Calculated properties

With r2SCAN+rVV10, we obtain for TiNiBa2O5 (space group Pmmm, orthorhombic) a density of 6.35 g/cm³, an energy above competing phases of 66 meV/atom and a cohesive energy of 5.98 eV/atom.